Calculations on Si3Ge6C (space group R3m) with PBEsol yield an average DOS within approximately ±0.2 eV of the Fermi level of 0.072 states/eV per atom.